r2SCAN meta-GGA run on WIr (P4/mmm, no. 123) finished: net magnetization = 0.00 μB per atom
r2SCAN meta-GGA run on Ba4HO (Imma, no. 74) finished: net magnetization = 0.49 μB per atom